initially bare Ni(111), after adsorbing 14.4 Cl per nm², 0.62 nm² cell | r2SCAN+rVV10 (remark: a rebuilt layer, which a real surface needn't reach; from a provisional projection; its electronic state is in doubt) | average ICOHP per intact Ni–Ni back bond before the surface is modified, for a lifted surface Ni that goes on to bind 5 added Cl -1.15 eV | mean ICOHP of unbroken backbonds to Ni after surface modification (lifted surface Ni bound to 5 of the added Cl atoms) -0.19 eV
Cl-covered NiAl(110) at a coverage of 17.3 Cl atoms/nm², starting from the clean surface, surface unit cell of 0.92 nm² | r2SCAN+rVV10 (remark: a rebuilt layer, which a real surface needn't reach; from a provisional projection) | average Al-Ni back-bond ICOHP before surface modification (bonds that stay intact, surface Al that receives 1 added Cl) -1.41 eV | ⟨ICOHP⟩ of intact Al–Ni backbonds, after modification, surface Al with 1 added Cl -1.50 eV
initially bare NiSi(010), in the setting Pnma, whose b is the shortest axis, after adsorbing 10.6 F per nm², 1.13 nm² cell | r2SCAN+rVV10 (remark: a rebuilt layer, which a real surface needn't reach; from a provisional projection; the starting surface has a lower form) | average ICOHP of the intact Si–Ni back bonds before surface modification (lifted surface Si bonded to 3 added F) -2.06 eV | avg. intact Si-Ni back-bond ICOHP (after modification, lifted surface Si bonded to 3 added F) -3.87 eV